{"compound": "α-AlF3(01-12) at its fivefold site", "system": "reaction Al(acnac)2* + F* → Al vacancy + AlF(acnac)2(g) (acnac = 4-iminopent-2-en-2-olate) at a top Al atom (originally bonded to 5 F), 1.92 nm² cell", "method": "HSE06-D3(BJ)//r2SCAN+rVV10", "remark": "not checked against measurements; a state may be metastable", "desorption energy of the volatile etch product [eV]": 4.81}
{"compound": "MgO", "space_group": "Fm-3m", "system": "Nb on Mg's site, net spin 1 μB at charge +2 and 2 μB at charge +1", "method": "DD-r2SCAN", "(+1/+2) level relative to the valence band maximum [eV]": 4.56, "(+1/+2) level's depth below the conduction band minimum [eV]": 4.06}
{"compound": "a regular Ga-O bond near the interface of amorphous SiO2 on β-Ga2O3(-201)", "system": "0.0 Å into the β-Ga2O3 from interface 1, total charge 0, reaction: Ga-O + H2O → Ga-OH + H-O", "method": "r2SCAN+rVV10", "remark": "one path at one site in one model; the bonds that change differ from those named; not checked against measurements", "relative energy of the initial state (zero: separated neutral site and H2O gas molecule) [eV]": -0.61, "transition-state energy relative to the isolated neutral site and gas-phase H2O [eV]": -0.20, "formation energy of the final state from the neutral site and gas-phase H2O [eV]": -1.01}
{"compound": "β-gallium oxide", "system": "germanium-on-gallium substitution complexed with a beryllium-on-gallium substitution, lowest-energy configuration for each charge state", "method": "DFT (r2SCAN)", "remark": "the supercell may bias an open shell's anisotropy; not checked against measurements", "lowest eigenvalue of the elastic dipole tensor in charge state +1, with the Fermi level at the VBM (positive for lattice expansion) [eV]": -11.2, "second-largest principal value of the elastic dipole tensor Pij at q = +1 with the Fermi level at the valence band edge (positive sign for expansion) [eV]": -10.2, "largest principal value of the elastic dipole tensor in charge state +1 with the Fermi level at the VBM (positive for lattice expansion) [eV]": -7.1}